DFT results

Calculations on TiO<sub>2</sub>:Sb (anatase, 4 Sb in place of Ti plus 1 vacant Ti site per 12 f.u.) (most stable of the configurations tested, unstressed) with LDA (remark: the same calculation in r2SCAN+rVV10 missed its lab check; the rutile cell can't hold a distortion that may lower it; these methods wrongly put other TiO2 phases below rutile) yield a total-energy difference (this phase minus rutile) of 44.9 meV per formula unit.

With r2SCAN+rVV10, we obtain for (Sc, Sb) co-doped TiO<sub>2</sub> in the α-PbO<sub>2</sub> structure (1 Sc and 1 Sb on Ti sites per 16 f.u.) (most stable of the configurations tested, unstressed) (remark: this method missed its lab check; these methods wrongly put other TiO2 phases below rutile; the α-PbO2-type cell's phonons weren't tested) a total-energy difference (this phase minus rutile) of -25.8 meV per formula unit.

Calculations on α-PbO<sub>2</sub>-structured TiO<sub>2</sub> with 1 Ti replaced by Sc and 1 O replaced by Cl in a cell of 16 formula units (most stable of the configurations tested, unstressed) with LDA (remark: the same calculation in r2SCAN+rVV10 missed its lab check; the rutile cell can't hold a distortion that may lower it; these methods wrongly put other TiO2 phases below rutile; the α-PbO2-type cell's phonons weren't tested) yield a total-energy difference (this phase minus rutile) of -10.1 meV per formula unit.